HSE06 run on CaScCuSe₃ in No. 63, point defect Zn(Cu), 1/6 substitution finished: calculated width of the largest electronic gap close to E_F = 1.530 eV, calculated energy gap between occupied and unoccupied states = 0.000 eV
r2SCAN run on CoCuAl₆ in No. 47, point defect V(Co)×, simulation box of 32 atoms finished: average displacement of first-nearest-neighbor atoms away from the defect site = -0.004 Å, maximum atomic displacement in the host lattice = 0.110 Å